RhCu5Al6 [No. 65] by HISS → calculated band gap 0.00 eV